Simulation summary

Q: What does MEAM (force field) give for Fe2CoNi (Pmma) (+3% biaxial strain in the (010) plane)?
A: The V/N is 11.7 A^3/atom.

Q: What does PET-OMAD-S (machine-learned potential) give for Sn2SbBr (P-6m2) (on the lattice of Sn2SbCl)?
A: The incompressibility is 47 GPa.

Q: What does DFT-LDA give for MgCdZn2O4 (Pmm2)?
A: The a-axis lattice constant is 3.263 Å, the cell length b is 6.596 Å, the c lattice constant is 4.599 Å, the mass per unit volume is 5.562 g cm⁻³, the average nearest-neighbor distance is 1.974 Å and the shortest O–neighbor distance in the first coordination shell is 1.943 Å.

Task: estimate the r2SCAN meta-GGA result for CdHg2STe2 (P3m1).
Answer: incompressibility 44 GPa

Task: estimate the MEAM (force field) result for Fe (I4/mmm) (-0.8% uniaxial strain along [100]) (remark: doubtful).
Answer: strain energy E_s 0.290 meV per atom and uniaxial stress (tension positive) -1.024 GPa

Q: What does GGA-PBEsol give for CaHfCd6 (P4/mmm) (+1.6% uniaxial strain along [100])?
A: The c lattice constant is 4.483 Å, the mass per unit volume is 8.475 g cm⁻³, the average nearest-neighbor distance is 3.031 Å, the shortest Ca–neighbor distance in the first coordination shell is 3.097 Å, the maximum first-shell Ca–neighbour separation r_max is 3.219 Å and the average strain perpendicular to the loading direction is -0.401 %.

Task: estimate the MACE-MPA-0 (machine-learned potential) result for Nb2ZrTiO8 (Pmm2).
Answer: V/N 11.1 A^3/atom

Task: estimate the LAK result for Rb2Sn2O5 (P4/mmm) (-2.4% uniaxial strain along [100]).
Answer: DOS near E_F (about ±0.2 eV) 0.037 states/eV per atom

Task: estimate the GGA-PBEsol result for IrCo6 (Cmcm).
Answer: net magnetic moment μ 1.48 μB per atom

Task: estimate the GFN1-xTB (tight binding) result for SiGe (Cc) (ε_biax = -2% in the (010) plane).
Answer: strain energy E_s 8.812 meV per atom and average in-plane stress (σ_xx + σ_yy)/2 (tensile > 0) -3.041 GPa

Q: What does SCAN give for MgCdO2 (P4/mmm) (remark: doubtful: it includes the strain energy of another functional's geometry)?
A: The formation enthalpy is -1.99 eV atom⁻¹.

Q: What does GGA-PBEsol give for Ga2PAs (Pm)?
A: The formation enthalpy is -0.35 eV atom⁻¹.

Task: estimate the r2SCAN+rVV10 result for Cd2SeTe (R3m) (ε_biax = +1% in the (0001) plane) (remark: without LO-TO splitting).
Answer: highest Γ-point phonon frequency 176 cm⁻¹

Q: What does MACE-MPA-0 (machine-learned potential) give for V3MoNi8 (C2/m) (shear strain of +1.2% between the [001] and [010] directions)?
A: The strain energy E_s is 0.686 meV per atom and the tangential stress is 1.559 GPa.

Task: estimate the GGA-PBE result for HfGeO4 (P-4m2) (P = 16 GPa).
Answer: a-axis lattice constant 3.390 Å, c lattice constant 5.224 Å, mass per unit volume 8.715 g cm⁻³, average nearest-neighbor distance 1.934 Å, shortest Ge–neighbor distance in the first coordination shell 1.903 Å and maximum first-shell Ge–neighbour separation r_max 1.903 Å

Task: estimate the LDA+U result for NiBr2 (R-3m).
Answer: maximum local spin moment 1.552 μB
Experiment gives it an ordered moment of 2 μB (CdCl2 type, for Ni).